| compound | symmetry | functional | calculated E_gap [eV] | expt. |
|---|---|---|---|---|
| Tl2SrTiSe4 | P21212 | hybrid DFT (HSE06) | 2.34 | - |
| orthorhombic Rb4Pd2PoSe2S | Pmm2, No. 25 | hybrid DFT (HSE06) | 1.24 | - |
| tetragonal Zn4Ge3Se10 | I-42d, No. 122 | hybrid DFT (HSE06) | 2.40 | - |
| monoclinic Mg5CdS6 | C2/m, No. 12 | hybrid DFT (HSE06) | 3.06 | - |
| delafossite CuCoO2 | R-3m, No. 166 | DD-r2SCANH with spin-orbit coupling | 1.97 | - |
| monoclinic Ba6Sn2NBr | P2_1/c, No. 14 | HSEsol | 0.91 | - |
| trigonal Ra3Ti2SnO9 | P-3m1, No. 164 | G0W0 with spin-orbit coupling | 4.01 | - |
| CdSn3GeTe4Se | P3m1 | r2SCANh | 0.45 | - |
| monoclinic AgPtRhO4 | P2/m, No. 10 | hybrid DFT (HSE06) | 2.73 | - |
| tetragonal Ba3Hf2O7 | I4/mmm, No. 139 | hybrid DFT (HSE06) | 5.19 | - |
| monoclinic CdZnInSbTe2 | Cm, No. 8 | hybrid DFT (HSE06) | 1.27 | - |
| monoclinic TlBi3Te2I6 | C2, No. 5 | HSE06 with spin-orbit coupling | 0.99 | - |
| In2GaAlSiTe4 | P1 | DFT (r2SCAN) | 1.56 | - |
| Sc10O6Se9 | C2/m | hybrid DFT (HSE06) | 1.63 | - |
| orthorhombic ZnGa4As4S | Imm2, No. 44 | hybrid DFT (HSE06) | 1.55 | - |
| 1T-platinum disulfide | P-3m1, No. 164 | DD-r2SCANH with spin-orbit coupling | 0.73 | band gap = 0.95 eV |